* SrZrSb₂ [R3̄m]: rev-vdW-DF2 (remark: doubtful: it includes the strain energy of another functional's geometry) formation energy per atom -0.84 eV/atom